Simulation summary

At the DFT-r2SCAN level, MnNb5 in P4/mmm, no. 123 (+2% uniaxial strain along [100], other dimensions held) shows a mean NN distance of 2.779 Å, a shortest bond length from Mn to its first coordination sphere of 2.725 Å and a longest Mn bond length in the first coordination shell of 2.725 Å.
At the DFT-r2SCAN level, CoCuNi2Sn4 in P3m1, no. 156 (+2.25% shear strain between [0001] and [11-20]) shows a mean NN distance of 2.544 Å, a shortest bond length from Ni to its first coordination sphere of 2.506 Å and a longest Ni bond length in the first coordination shell of 2.648 Å.